{"formula": "Sr2SeS", "sg": "P4/mmm", "xc": "PBE", "remark": "doubtful: it includes the strain energy of another functional's geometry", "mixing energy relative to SrSe and SrS in the Fm-3m structure [meV per atom]": 14.27}
{"formula": "Sr4SeS3", "sg": "Pm-3m", "xc": "HSE03", "remark": "doubtful: it includes the strain energy of another functional's geometry", "mixing energy relative to SrSe and SrS in the Fm-3m structure [meV per atom]": 11.25}